Calculated properties

formula & case & functional & remark & result \\
\hline
amorphous HfO$_2$ with a surface OH density of 6.7 nm⁻² & C atom (in C12H33HfN4; bonded to 3 H and C; one of 4 alike) of reacted Hf(NEtMe)4 (turned into C12H33HfN4 (with H from the slab, on O)), coverage 0.42 per nm² & PBEsol ΔSCF on r2SCAN+rVV10 geometries & its lab check passed, but had no case like this; one small patch, and a learned potential made the glass; other products may be lower & C 1s core ionization energy (relative to the vacuum level of the surface with no adsorbate, calibrated using one experimental peak) 289.37 eV \\
clean α-Al$_2$O$_3$(0001) & C atom (bonded to 3 H and C) of intact adsorbed HNEtMe, coverage 0.73 per nm² & HSE06 ΔSCF on r2SCAN+rVV10 geometries & - & C 1s core ionization energy (relative to the vacuum level of the surface with no adsorbate, calibrated using one experimental peak) 290.35 eV \\
α-cristobalite SiO2(101) with 2.4 OSiMe3 and 2.4 OH per nm² & C atom (in a molecule with no bond to the surface; bonded to 3 H and C) of intact adsorbed BuOH, coverage 0.61 per nm² & r2SCAN ΔSCF on r2SCAN+rVV10 geometries & its lab check passed, but had no case like this; one of several forms of this termination & C 1s core ionization energy (relative to the vacuum level of the surface with no adsorbate, calibrated using one experimental peak) 289.66 eV \\
clean wurtzite ZnO(10$\bar{1}$0) & C atom (in C4H12NSi; bonded to 2 H, N and C; one of 2 alike) of the adsorbed product of the step SiH2(NEt2)2 → SiH2(NEt2)* + NEt2*, coverage 0.75 per nm² & HSE06 ΔSCF on r2SCAN+rVV10 geometries & its lab check passed, but had no case like this; the product may have lower forms & C 1s core ionization energy (relative to the vacuum level of the surface with no adsorbate, calibrated using one experimental peak) 291.46 eV \\
bare Ru(0001) & C atom (bonded to 2 H, N and C) of intact adsorbed (3-aminopropyl)triethoxysilane, coverage 0.63 per nm² & PBEsol ΔSCF on r2SCAN+rVV10 geometries & its lab check passed, but had no case like this & BE(C 1s) relative to the Fermi edge with single-line experimental calibration 286.16 eV \\
clean Cu(111) surface & C atom (bonded to O and Ni) of intact adsorbed Ni(CO)4, coverage 1.14 per nm² & RPBE ΔSCF on r2SCAN+rVV10 geometries & its lab check passed, but had no case like this & BE(C 1s) relative to the Fermi edge with single-line experimental calibration 286.43 eV \\